First-principles data

SrPdTe (I4<sub>1</sub>md, #109) by r²SCAN -> average volume per atom 27.2 A^3/atom
AcHO<sub>2</sub> (P2<sub>1</sub>/m, #11), (100)-oriented surface, 8.7-Å-thick slab by LDA -> electron affinity (EA) 1.89 eV
TiV<sub>2</sub>Se<sub>6</sub>, Bi on the vanadium site in a sheet, 1/6 substitution by HSE06 -> net spin magnetisation per cell 7.428 μ_B, largest atomic spin magnetic moment 1.816 μ_B
YScGa2N4 (P2/m), neutral Y vacancy, 32-atom cell, from the pure elements by r²SCAN -> energy of formation 8.20 eV